Calculated properties

Task: estimate the DFT-r2SCAN result for InV3O6 (R3, rhombohedral).
Answer: power reflection coefficient at 589 nm 13.60 %, n(589 nm) 2.165, k at 589 nm 0.077, n(193 nm) 2.631 and k at 193 nm 1.276